First-principles data

At the HSE06 level, K2ZnGeCl6 (#146) shows an energy of formation of -1.46 eV per atom.
At the HSE06 level, BaSrRh2Co2As4 (#21) shows an energy of formation of -0.67 eV per atom.